First-principles data

rev-vdW-DF2 predicts that monoclinic molybdenum ditelluride has a shortest distance from Mo to another atom of 2.713 Å.
rVV10 predicts that MoO3-II (P21/m) has a shortest distance from Mo to another atom of 1.692 Å.